Calculated properties

According to r²SCAN, wilkmanite (Ni3Se4) (space group C2/m) has a μ_0M_s of 0.038 T and a spin polarization at E_F of 41 %.
At the r²SCAN level, LaPt2CuAl intermetallic (space group I-4m2, no. 119) shows an optical dielectric constant (real part, 633 nm) of -3.7 and an imaginary part of the dielectric function at 633 nm of 14.